Calculated properties

formula, symmetry, system, method, result
NbZrCrN3, I4mm, -, PBEsol, bulk modulus K 251 GPa
GaSc2B2P4N, Imm2, -, PET-MAD-S 1.6 (machine-learned potential), volume per atom 16.4 Å³/atom
MoW4TaAs6, P3m1, +0.8% strain applied along the [0001] axis, SevenNet-0 (machine-learned potential), "E_strain 0.772 meV atom⁻¹; σ (uniaxial, tension positive) 1.781 GPa"
Sn4CuAu2Co, P3m1, -, PET-OMat-S (machine-learned potential), bulk modulus K 83 GPa